Computed values

Crystal & Space group & Method & Branch-point energy EBP above the valence-band edge [eV] \\
\hline
BaCdSbF & P4/nmm & an estimate of the branch point (r²SCAN+rVV10) & -0.36 \\